r2SCAN gives LaMgZnGe2 (I-4m2) an average Bader volume of La of 23.7 Å3, an average Bader volume of Mg of 6.3 Å3, an average Bader volume of Zn of 18.9 Å3 and an average Bader volume of Ge of 28.1 Å3.